First-principles data

[PBEsol+SOC] TiSiC2 [P3m1, #156]: computed E_g = 1.06 eV
[HSE06] ordered Si0.5Ge0.5 [Pmna, #53], under biaxial strain of -1% in the (001) plane: computed E_g = 0.92 eV [lab value: Si0.5Ge0.5 (alloy, amorphous): optical gap 1.43 eV (film, hydrogenated a-Si,Ge:H, about 50 at.% Ge, magnetron sputtered, Tauc plot)]